Simulation summary

PBEsol ΔSCF on r2SCAN+rVV10 geometries gives a surface Ge atom (bonded to Si and 2 Ge, and to O of the adsorbate; 0.6 Å below the adsorbate-free surface's top heavy atom) beside intact adsorbed O3 on Si₀.₅Ge₀.₅(100)-p(2×2) (clean, asymmetric-dimer model) (coverage 0.82 per nm²) (remark: one random arrangement of the alloy; a 3p hole stands in for the 3d one; at best metastable, as a reacted form is lower) a Ge 3d5/2 core-level binding energy (CLBE, from the surface's pre-adsorption vacuum level, aligned to one measured peak) of 34.35 eV and a Ge 3d5/2 binding energy shift relative to the substrate peak of 0.42 eV. HSE06 ΔSCF on r2SCAN+rVV10 geometries gives a surface Ge atom (bonded to 3 Ge, and to N of the adsorbate; 0.7 Å below the adsorbate-free surface's top heavy atom) beside intact adsorbed N2H4 on bare Ge(100), with buckled dimers (p(2×2)) (coverage 0.78 per nm²) (remark: a 3p hole stands in for the 3d one) a Ge 3d5/2 core-level binding energy (CLBE, from the surface's pre-adsorption vacuum level, aligned to one measured peak) of 34.23 eV and a Ge 3d5/2 binding energy shift relative to the substrate peak of 0.41 eV.